Computed values

crystal, case, functional, length of the new Al-F bond in the product [Å], length of the new N-H bond in the product [Å]
AlN(10-10) surface with one terminal Al-F bond per top-layer Al and one terminal N-H bond per top-layer N, "etch step *AlF + *N + HF(g) + H2O(g) → *AlF-F + *N-H + H2O(g) (HF splitting its H-F bond over AlF and N, with H2O as the proton's relay), 0.93 nm² cell", r2SCAN+rVV10, 1.91, 1.03